PET-OMat-S+D3(BJ) (machine-learned potential) predicts that InAlGa₂As₂Bi₂ (Pm) has a volume of 29 Å³ per atom.